Computed values

Ba4Pd2O in I4/mmm
functional: r2SCAN meta-GGA
states at the Fermi level per eV per atom of its element (Ba 5d): 0.70
states at the Fermi level per eV per atom of its element (Pd 4d): 0.11
states at the Fermi level per eV per atom of its element (O 2p): 0.047

BaMgIrGa2 in P4/mmm
functional: r2SCAN meta-GGA
reflectance (450 nm): 45 %
reflectance (550 nm): 43 %
reflectance (633 nm): 41 %
reflectance (650 nm): 41 %

IrO$_{6}$SnSr$_{2}$ in P2$_{1}$/c, #14
functional: r2SCAN meta-GGA
distance to the next valence band of its spin: 0.00 eV

rutile O$_{2}$Ru
functional: HSE06 hybrid DFT
calculated band gap: 0.6 eV
expt.: band gap 0 eV (rutile, metallic, no gap)